According to SevenNet-0 (machine-learned potential), WCu5 [#155] has an elastic modulus C44 of 29.55 GPa, a Hill-averaged Poisson ratio of 0.433, an aggregate compressional wave velocity V_P of 4.199 km s⁻¹, a transverse sound velocity v_t of the polycrystalline aggregate of 1.443 km s⁻¹ and an elastic-constant Debye temperature T_D of 209.0 K. At the PET-OMat-S (machine-learned potential) level, Ga2Al5As5Sb2 [#160] shows an elastic modulus C44 of 32.09 GPa, a Hill-averaged Poisson ratio of 0.249, an empirical Vickers hardness estimate of 5.445 GPa, an aggregate compressional wave velocity V_P of 5.072 km s⁻¹, a transverse sound velocity v_t of the polycrystalline aggregate of 2.933 km s⁻¹ and an elastic-constant Debye temperature T_D of 330.4 K. According to PBEsol, ordered Hg0.5Cd0.5S0.75Te0.25 [#160] has an elastic modulus C44 of 12.32 GPa, a Hill-averaged Poisson ratio of 0.376, an aggregate compressional wave velocity V_P of 3.361 km s⁻¹, a transverse sound velocity v_t of the polycrystalline aggregate of 1.500 km s⁻¹ and an elastic-constant Debye temperature T_D of 167.7 K. At the LDA level, CaGa3 [#221] shows an elastic modulus C44 of 42.39 GPa, a Hill-averaged Poisson ratio of 0.215, an aggregate compressional wave velocity V_P of 4.420 km s⁻¹, a transverse sound velocity v_t of the polycrystalline aggregate of 2.664 km s⁻¹ and an elastic-constant Debye temperature T_D of 330.9 K. According to SOGGA11, antiperovskite Co3CuN has an elastic modulus C44 of 83.89 GPa, a largest local magnetic moment (spin contribution) of 1.316 μ_B, a Hill-averaged Poisson ratio of 0.291, an aggregate compressional wave velocity V_P of 6.500 km s⁻¹, a transverse sound velocity v_t of the polycrystalline aggregate of 3.529 km s⁻¹ and an elastic-constant Debye temperature T_D of 533.9 K. At the PET-OMAD-S (machine-learned potential) level, RbCu3SSe [#156] shows an elastic modulus C44 of 13.89 GPa, a Hill-averaged Poisson ratio of 0.255, an aggregate compressional wave velocity V_P of 2.698 km s⁻¹, a transverse sound velocity v_t of the polycrystalline aggregate of 1.547 km s⁻¹ and an elastic-constant Debye temperature T_D of 174.1 K. At the SevenNet-0 (machine-learned potential) level, RbGeSbI6 [#149] shows an elastic modulus C44 of 3.35 GPa, a Hill-averaged Poisson ratio of 0.320, an aggregate compressional wave velocity V_P of 1.666 km s⁻¹, a transverse sound velocity v_t of the polycrystalline aggregate of 0.858 km s⁻¹ and an elastic-constant Debye temperature T_D of 77.82 K. At the PET-OMAD-S (machine-learned potential) level, MgHfCu2Ga2 [#164] shows an elastic modulus C44 of 35.16 GPa, a Hill-averaged Poisson ratio of 0.246, an aggregate compressional wave velocity V_P of 4.296 km s⁻¹, a transverse sound velocity v_t of the polycrystalline aggregate of 2.492 km s⁻¹ and an elastic-constant Debye temperature T_D of 329.0 K. At the PET-OMat-S (machine-learned potential) level, ordered Zr1.5Hf0.5Cu [#123] shows an elastic modulus C44 of 60.18 GPa, a Hill-averaged Poisson ratio of 0.334, an aggregate compressional wave velocity V_P of 4.342 km s⁻¹, a transverse sound velocity v_t of the polycrystalline aggregate of 2.168 km s⁻¹ and an elastic-constant Debye temperature T_D of 270.7 K. According to SevenNet-0 (machine-learned potential), W3Rh2Pt [#123] has an elastic modulus C44 of 79.10 GPa, a Hill-averaged Poisson ratio of 0.427, an aggregate compressional wave velocity V_P of 5.047 km s⁻¹, a transverse sound velocity v_t of the polycrystalline aggregate of 1.798 km s⁻¹ and an elastic-constant Debye temperature T_D of 245.2 K. At the PET-OMAD-S (machine-learned potential) level, Hf3TiCN3 [P4mm] shows an elastic modulus C44 of 131.0 GPa, a Hill-averaged Poisson ratio of 0.229, an aggregate compressional wave velocity V_P of 6.281 km s⁻¹, a transverse sound velocity v_t of the polycrystalline aggregate of 3.726 km s⁻¹ and an elastic-constant Debye temperature T_D of 549.9 K. According to PET-OMat-S (machine-learned potential), Sc2LaCu [#99] has an elastic modulus C44 of 27.69 GPa, a Hill-averaged Poisson ratio of 0.316, an aggregate compressional wave velocity V_P of 4.028 km s⁻¹, a transverse sound velocity v_t of the polycrystalline aggregate of 2.088 km s⁻¹ and an elastic-constant Debye temperature T_D of 240.4 K. At the PET-OMAD-S (machine-learned potential) level, Cs3K2AgSb2 [#166] shows an elastic modulus C44 of 5.75 GPa, a Hill-averaged Poisson ratio of 0.258, an aggregate compressional wave velocity V_P of 2.425 km s⁻¹, a transverse sound velocity v_t of the polycrystalline aggregate of 1.385 km s⁻¹ and an elastic-constant Debye temperature T_D of 134.1 K. At the PET-OMAD-S (machine-learned potential) level, TiPdAl [#194] shows an elastic modulus C44 of 27.30 GPa, a Hill-averaged Poisson ratio of 0.347, an aggregate compressional wave velocity V_P of 5.568 km s⁻¹, a transverse sound velocity v_t of the polycrystalline aggregate of 2.695 km s⁻¹ and an elastic-constant Debye temperature T_D of 366.1 K. According to r2SCAN, half-Heusler HfRhBi has an elastic modulus C44 of 55.45 GPa, a Hill-averaged Poisson ratio of 0.323, an aggregate compressional wave velocity V_P of 4.130 km s⁻¹, a transverse sound velocity v_t of the polycrystalline aggregate of 2.112 km s⁻¹ and an elastic-constant Debye temperature T_D of 253.1 K. According to SevenNet-0 (machine-learned potential), Ca2BiTaO6 [#148] has an elastic modulus C44 of 55.63 GPa, a Hill-averaged Poisson ratio of 0.309, an aggregate compressional wave velocity V_P of 5.560 km s⁻¹, a transverse sound velocity v_t of the polycrystalline aggregate of 2.920 km s⁻¹ and an elastic-constant Debye temperature T_D of 399.0 K. According to PET-MAD-S 1.6 (machine-learned potential), InGa4AlP6 [#156] has an elastic modulus C44 of 36.85 GPa, a Hill-averaged Poisson ratio of 0.254, an empirical Vickers hardness estimate of 6.820 GPa, an aggregate compressional wave velocity V_P of 5.881 km s⁻¹, a transverse sound velocity v_t of the polycrystalline aggregate of 3.376 km s⁻¹ and an elastic-constant Debye temperature T_D of 403.5 K. According to EAM (force field), W4Ag [#139] (remark: doubtful: it relaxed to a cell whose proportions differ from the given one's by over 8%) has an elastic modulus C44 of 141.0 GPa, a Hill-averaged Poisson ratio of 0.309, an aggregate compressional wave velocity V_P of 4.892 km s⁻¹, a transverse sound velocity v_t of the polycrystalline aggregate of 2.570 km s⁻¹ and an elastic-constant Debye temperature T_D of 336.9 K. According to MACE-MPA-0 (machine-learned potential), Au2AgGa [#166] has an elastic modulus C44 of 23.90 GPa, a Hill-averaged Poisson ratio of 0.436, an aggregate compressional wave velocity V_P of 2.775 km s⁻¹, a transverse sound velocity v_t of the polycrystalline aggregate of 0.933 km s⁻¹ and an elastic-constant Debye temperature T_D of 120.6 K. At the PET-OMat-S (machine-learned potential) level, V2Os3 [#139] shows an elastic modulus C44 of 106.3 GPa, a Hill-averaged Poisson ratio of 0.324, an aggregate compressional wave velocity V_P of 5.186 km s⁻¹, a transverse sound velocity v_t of the polycrystalline aggregate of 2.644 km s⁻¹ and an elastic-constant Debye temperature T_D of 365.0 K. According to HISS, MgScPtZn [#216] has an elastic modulus C44 of 70.52 GPa, a Hill-averaged Poisson ratio of 0.308, an aggregate compressional wave velocity V_P of 4.521 km s⁻¹, a transverse sound velocity v_t of the polycrystalline aggregate of 2.382 km s⁻¹ and an elastic-constant Debye temperature T_D of 308.1 K. According to PBEsol, In4PAsN2 [#111] has an elastic modulus C44 of 38.14 GPa, a Hill-averaged Poisson ratio of 0.340, an empirical Vickers hardness estimate of 4.685 GPa, an aggregate compressional wave velocity V_P of 4.628 km s⁻¹, a transverse sound velocity v_t of the polycrystalline aggregate of 2.277 km s⁻¹ and an elastic-constant Debye temperature T_D of 277.8 K. According to PET-MAD-S 1.6 (machine-learned potential), Mo2Al3 [#83] has an elastic modulus C44 of 129.4 GPa, a Hill-averaged Poisson ratio of 0.264, an aggregate compressional wave velocity V_P of 6.746 km s⁻¹, a transverse sound velocity v_t of the polycrystalline aggregate of 3.822 km s⁻¹ and an elastic-constant Debye temperature T_D of 512.0 K. At the MACE-MPA-0 (machine-learned potential) level, CoAuAg2 [R3m] shows an elastic modulus C44 of 26.95 GPa, a Hill-averaged Poisson ratio of 0.367, an aggregate compressional wave velocity V_P of 3.564 km s⁻¹, a transverse sound velocity v_t of the polycrystalline aggregate of 1.632 km s⁻¹ and an elastic-constant Debye temperature T_D of 215.5 K. According to PET-OMAD-S (machine-learned potential), ordered In0.5Al0.5P0.5As0.5 [#160] has an elastic modulus C44 of 27.15 GPa, a Hill-averaged Poisson ratio of 0.286, an empirical Vickers hardness estimate of 4.897 GPa, an aggregate compressional wave velocity V_P of 5.041 km s⁻¹, a transverse sound velocity v_t of the polycrystalline aggregate of 2.758 km s⁻¹ and an elastic-constant Debye temperature T_D of 316.9 K. At the MACE-MPA-0 (machine-learned potential) level, Co2AuIn [#123] shows an elastic modulus C44 of 92.94 GPa, a Hill-averaged Poisson ratio of 0.325, an aggregate compressional wave velocity V_P of 4.194 km s⁻¹, a transverse sound velocity v_t of the polycrystalline aggregate of 2.136 km s⁻¹ and an elastic-constant Debye temperature T_D of 288.9 K. At the SevenNet-l3i5 (machine-learned potential) level, Co2SnGe2 [#164] shows an elastic modulus C44 of 18.57 GPa, a Hill-averaged Poisson ratio of 0.398, an aggregate compressional wave velocity V_P of 4.111 km s⁻¹, a transverse sound velocity v_t of the polycrystalline aggregate of 1.693 km s⁻¹ and an elastic-constant Debye temperature T_D of 227.5 K. At the PET-OMat-S (machine-learned potential) level, Pd2Ga3 [#164] shows an elastic modulus C44 of 24.89 GPa, a Hill-averaged Poisson ratio of 0.364, an aggregate compressional wave velocity V_P of 4.079 km s⁻¹, a transverse sound velocity v_t of the polycrystalline aggregate of 1.887 km s⁻¹ and an elastic-constant Debye temperature T_D of 246.1 K. According to PET-OMat-S (machine-learned potential), Rb2PdH2 [I4/mmm] has an elastic modulus C44 of 4.55 GPa, a Hill-averaged Poisson ratio of 0.260, an aggregate compressional wave velocity V_P of 2.509 km s⁻¹, a transverse sound velocity v_t of the polycrystalline aggregate of 1.429 km s⁻¹ and an elastic-constant Debye temperature T_D of 162.8 K. According to MACE-MPA-0 (machine-learned potential), ordered In0.125Ga0.375Al0.5As [#160] has an elastic modulus C44 of 26.44 GPa, a Hill-averaged Poisson ratio of 0.307, an empirical Vickers hardness estimate of 4.698 GPa, an aggregate compressional wave velocity V_P of 5.020 km s⁻¹, a transverse sound velocity v_t of the polycrystalline aggregate of 2.650 km s⁻¹ and an elastic-constant Debye temperature T_D of 305.1 K. According to MACE-MPA-0 (machine-learned potential), YInOSe2 [#129] has an elastic modulus C44 of 26.53 GPa, a Hill-averaged Poisson ratio of 0.300, an aggregate compressional wave velocity V_P of 4.363 km s⁻¹, a transverse sound velocity v_t of the polycrystalline aggregate of 2.330 km s⁻¹ and an elastic-constant Debye temperature T_D of 276.6 K. At the PET-OMat-S (machine-learned potential) level, RbCsMgBr4 [#107] shows an elastic modulus C44 of 4.11 GPa, a highest zone-center phonon frequency of the computed cell of 213.0 cm^-1, a Hill-averaged Poisson ratio of 0.298, an aggregate compressional wave velocity V_P of 2.550 km s⁻¹, a transverse sound velocity v_t of the polycrystalline aggregate of 1.367 km s⁻¹ and an elastic-constant Debye temperature T_D of 136.1 K.